Calculations on a periodically ordered alloy containing 1 Be_Al per 8 Al lattice sites in aluminium nitride (#186) (wurtzite structure, neutral Al7BeN8 cell of symmetry P3m1, in shear on (10-10) along [-12-10], other stresses relaxed) with RPBE (remark: not checked against measurements; earlier instabilities weren't tested) yield an ideal shear strength (first peak of the true stress) of 15.5 GPa, an engineering shear strain at the peak stress of 23.3 % and a change in the ideal shear strength from the pure host's of -14.0 %.
With HSE06 on r2SCAN geometries, we obtain for a periodically ordered alloy containing 1 As_Si per 16 Si lattice sites in elemental silicon (#227) (neutral Si15As cell of symmetry F-43m, in shear on (111) along [11-2], other stresses relaxed) (remark: not checked against measurements; a rough estimate, from a coarse k-mesh; earlier instabilities weren't tested) an ideal shear strength (estimated at r2SCAN's peak strain) of 9.99 GPa.